Calculated properties

r2SCAN predicts that Mg3Pt2Ga in Ibam has an interband ε<sub>2</sub> at 3 eV of 6.7 and an interband ε<sub>2</sub> at 5 eV of 4.5.
r2SCAN predicts that Sr<sub>2</sub>Rh<sub>4</sub>Sn<sub>3</sub>As in P-4m2, No. 115 has an interband ε<sub>2</sub> at 0.5 eV of 82, an interband ε<sub>2</sub> at 0.75 eV of 39, an interband ε<sub>2</sub> at 1 eV of 43, an interband ε<sub>2</sub> at 1.25 eV of 30, an interband ε<sub>2</sub> at 1.5 eV of 21 and an interband ε<sub>2</sub> at 2 eV of 12.